First-principles data

| crystal | case | method | remark | result |
|---|---|---|---|---|
| reaction Ru(C6H6)(chd)* → Ru(chd)* + C6H6* on Ru(10-15) precovered with 5.9 NH per nm² | 1.69 nm² cell, chd: 1,3-cyclohexadiene | RPBE//rev-vdW-DF2 | the layer rearranges into a higher form than its reference, and a lower one may exist; the search may have missed a lower arrangement of the layer; the reactant is unbound in this method, so this means little | E$_{a}$ from the adsorbed reactant 0.64 eV |
| the reaction Mo((CH3)3CN)2(N(CH3)2)2* → Mo(CH3C(CH2)(CH3)N)((CH3)3CN)(N(CH3)2)2* + H* on Mo(110) precovered with 14.3 Al per nm² | 1.75 nm² cell | r2SCAN+rVV10//rev-vdW-DF2 | the same calculation in rev-vdW-DF2 missed its lab check on clean surfaces' barriers | E$_{a}$ from the adsorbed reactant 1.19 eV; apparent activation barrier, referenced to the gas-phase reactant -1.36 eV; E$_{TS}$(covered) − E$_{TS}$(clean), both relative to the gas phase 3.11 eV |
| reaction Ru(Me-amd)2(CO)2* → Ru(Me-amd)(CO)2* + Me-amd* on Al-terminated RuAl(100) precovered with 2.5 CH3 per nm² | 1.61 nm² cell, Me-amd: N,N'-dimethylacetamidinate | r2SCAN+rVV10//rev-vdW-DF2 | the same calculation in rev-vdW-DF2 missed its lab check on clean surfaces' barriers; the barrier may be far too high, as the path may not begin at the reactant's lowest pose; DFT didn't follow the whole path | E$_{a}$ from the adsorbed reactant 0.93 eV |
| formation of cyclo[CCCH$_{2}$CH$_{2}$CCHCH$_{2}$CH]* and H* from cyclo[CCH$_{2}$CH$_{2}$CCHCH$_{2}$CHCH]* on the Ir(100) facet | - | RPBE//rev-vdW-DF2 | - | E$_{a}$ from the adsorbed reactant 0.17 eV |
| reaction Ni(acac)2* → Ni(acac)* + acac* on Al-terminated NiAl(100) | acac: acetylacetonate | RPBE//rev-vdW-DF2 | - | E$_{a}$ from the adsorbed reactant 0.35 eV; apparent activation barrier, referenced to the gas-phase reactant -3.41 eV |
| dissociation of adsorbed RhCl(CO)$_{2}$ into adsorbed Rh(CO)$_{2}$ and Cl on CH$_{3}$-precovered Rh(211) (7.5 CH$_{3}$ per nm²) | supercell area of 1.07 nm² | optB88-vdW//rev-vdW-DF2 | the same calculation in rev-vdW-DF2 missed its lab check on clean surfaces' barriers; the layer rearranges into a higher form than its reference, and a lower one may exist; the barrier may be too high, as the path starts above the reactants' lowest state; the saddle has no imaginary mode on a rigid slab | E$_{a}$ from the adsorbed reactant 0.17 eV |
| the reaction Al(C2H5)(dmap)* → Al(C2H5)* + dmap* on Al/Cu-terminated η2-CuAl(001) (axes b < c < a) | dmap: 1-dimethylamino-2-propoxide | rev-vdW-DF2 | this method missed its lab check; DFT didn't follow the whole path | E$_{a}$ from the adsorbed reactant 0.95 eV |
| rearrangement of adsorbed Ta(CH$_{3}$O)$_{5}$(NH$_{2}$) to adsorbed Ta(CH$_{3}$OH)(CH$_{3}$O)$_{4}$(NH) on the N-terminated (10$\bar{1}$1) surface of ε-TaN | - | r2SCAN+rVV10//rev-vdW-DF2 | the same calculation in rev-vdW-DF2 missed its lab check; the barrier may be far too high, as the path may not begin at the reactant's lowest pose; only an estimate, as no saddle converged | E$_{a}$ from the adsorbed reactant 0.93 eV |
| the reaction Al(CH3)3* → Al(CH3)2* + CH3* on Al-terminated D023-ZrAl3(110) | - | r2SCAN+rVV10//rev-vdW-DF2 | the same calculation in rev-vdW-DF2 missed its lab check; it probably has a faster way to split; further bonds break past the saddle; the top lies below the separated reactants or products | E$_{a}$ from the adsorbed reactant 0.04 eV; apparent activation barrier, referenced to the gas-phase reactant -1.40 eV |
| reaction AlH(N(CH3)2)* → AlH* + N(CH3)2* on Al/Cu-terminated θ-CuAl2(101) | - | r2SCAN+rVV10//rev-vdW-DF2 | the same calculation in rev-vdW-DF2 missed its lab check | E$_{a}$ from the adsorbed reactant 0.90 eV |
| PtF* dissociation to Pt* and F* on the Pt(111) surface | - | rev-vdW-DF2 | this method missed its lab check | E$_{a}$ from the adsorbed reactant 1.09 eV |
| SiI* dissociation into I* and Si* on the Si-terminated HfSi (210) slab, axes labelled so that b < c < a | - | optB88-vdW//rev-vdW-DF2 | the same calculation in rev-vdW-DF2 missed its lab check | E$_{a}$ from the adsorbed reactant 0.12 eV |
| reaction MoHCp2* → MoH(Cp)* + (Cp)* on Mo/Si-terminated tetragonal MoSi2(110) | - | RPBE//rev-vdW-DF2 | - | E$_{a}$ from the adsorbed reactant 0.46 eV |
| reaction HfHCp(NH)* → HfH(NH)* + (Cp)* on Hf/N-terminated HfN(100) | - | RPBE//rev-vdW-DF2 | the saddle has no imaginary mode on a rigid slab; a much lower path may exist; DFT didn't follow the whole path | E$_{a}$ from the adsorbed reactant 1.93 eV |
| W(CO)$_{4}$* → W(CO)$_{3}$* + CO* on W(110) | - | optB88-vdW//rev-vdW-DF2 | the same calculation in rev-vdW-DF2 missed its lab check; a ligand is bound by another atom than usual | E$_{a}$ from the adsorbed reactant 0.82 eV |